1. BaSrS2O8 (P-3m1), N substituting for O (1-fold site), 1 in 24: DFT (r2SCAN) lattice constant a 5.415 Å, lattice constant c 8.049 Å, mean distance from the doped site to its nearest neighbour 1.554 Å, change in volume per atom 0.369 %
2. infinite-layer SrCuO₂, sodium incorporated on the strontium sublattice, 1 in 8: DFT (r2SCAN) lattice constant a 3.875 Å, lattice constant c 3.451 Å, mean distance from the doped site to its 8 nearest neighbours 2.620 Å, change in volume per atom -1.502 %
3. In₄NPAs₂ (P-42m, #111): DFT (r2SCAN) lattice constant a 5.769 Å, lattice constant c 5.785 Å
4. Sc₃NbO (scandium niobium oxide) (R-3m, #166), tantalum incorporated on the niobium sublattice, 1 in 7: DFT (r2SCAN) lattice constant a 6.259 Å, lattice constant c 7.661 Å, mean distance from the doped site to its 12 nearest neighbours 3.117 Å, change in volume per atom -0.057 %